Computed values

## trigonal ordered HgS$_{0.25}$Se$_{0.75}$ in P3m1
PET-OMat-S (machine-learned potential) results
volume: 29.9 Å³/atom